compound; system; functional; remark; Ga 2p core-level binding energy shift relative to the Ga average in the defect-free film [eV]
low-density a-InGaZnO4 (ρ = 5.24 g/cm³); "Ga atom (neighbours O at 1.82, 1.83 and 1.85 Å; H at 1.59 Å; nearest metal Zn at 2.86 Å; 1.59 Å from the defect) at an O vacancy with one H 2.5 Å away (charge -1; as H on metal; the missing O was bonded to 1 In and 2 Zn; the metals nearest to the vacant site are Zn at 1.2 Å, In at 1.9 Å, Zn at 2.8 Å, Ga at 3.1 Å and Ga at 3.4 Å)"; r²SCAN ΔSCF; "not checked against measurements; a learned potential made the glass; metals trap two of the electrons, and in HSE06 such forms are almost never as stable as charge +1; without the cell's charged background, about 0.2 eV higher per unit of positive charge"; -0.25